r2SCAN+U run on natrochalcite-type NaCo2Mo2O10H3 finished: H 1s orbital occupancy per atom = 0.3, occupied H 1s band centre relative to the VBM = -7.03 eV
r2SCAN run on Ga4Bi [No. 74] finished: ratio of absorption cross-section to particle volume for a small sphere suspended in water at wavelengths of 400 to 700 nm = 4.3 μm²/μm³, ratio of absorption cross-section to particle volume for a small sphere suspended in water at wavelengths of 700 to 1350 nm = 1.4 μm²/μm³
r2SCAN run on Ba2Gd(CO3)2F3 [No. 60] finished: magnitude of C_Q(Gd) = 96.7 MHz, frequency of the uppermost Gd NQR line = 50.7 MHz, C-site V_zz = 2.96 ×10²¹ V/m², (V_xx − V_yy)/V_zz at the C site = 0.10
r2SCAN run on LiCuF5 [No. 15] finished: average net Bader charge per Li atom = 0.92 e, average net Bader charge per Cu atom = 1.85 e, average net Bader charge per F atom = -0.55 e